DFT results

| compound | symmetry | case | expt. | theory | result |
|---|---|---|---|---|---|
| RbTaB2O6 | No. 31 | - | - | r2SCAN meta-GGA | ρ 4.56 g/cm³; energy relative to the most stable decomposition products -8 meV atom⁻¹; E_coh 6.59 eV per atom |
| NaPdTl2 | No. 123 | - | - | r2SCAN meta-GGA | E_form -0.20 eV per atom |
| Mg3Cu2Sn3 | No. 156 | - | - | r2SCAN meta-GGA | CIELAB a* − b* 42 |
| RbK2PtGe4 | No. 59 | - | - | r2SCAN+rVV10 | ρ 4.59 g/cm³; energy relative to the most stable decomposition products 36 meV atom⁻¹; E_coh 3.43 eV per atom; Fermi-level density of states 0.19 per eV per atom |
| chalcopyrite CuAlTe2 | - | temperature: 300 | thermal conductivity 0.032 W/(cm K) (chalcopyrite) | Boltzmann equation in PET-MAD (on a structure that the potential relaxed and DFT didn't) | direction-averaged lattice thermal conductivity at room temperature from the phonon BTE with a machine-learning interatomic potential 10.40 W m-1 K-1; κph at room temperature along the most thermally conductive direction, from the BTE using a machine learning potential (MLP) 10.60 W m-1 K-1; lattice contribution to the thermal conductivity at room temperature, minimized over direction (Boltzmann equation, ML interatomic potential) 10.1 W m-1 K-1; ratio of κL along the most conductive direction to that along the least conductive at room temperature (Boltzmann transport, ML interatomic potential) 1.04; average isotopically pure lattice thermal conductivity at room temperature (BTE, machine-learning potential) 10.60 W m-1 K-1; mean ratio of phonon linewidth to phonon frequency at room temperature from the Boltzmann equation with MLIP force constants 1.0 % |
| Sc2OsIn | No. 225 | - | - | DFT-LDA | ρ 9.21 g/cm³; Fermi-level density of states 0.54 per eV per atom |
| LiHg2In | No. 225 | - | - | DFT-LDA | ρ 10.82 g/cm³; Fermi-level density of states 0.27 per eV per atom |
| BaHF | No. 129 | compare: mixture | - | DFT-LDA | DFT-LDA atomic volume 16.13 Å3/atom; formation energy in the local density approximation -2.335 eV per atom |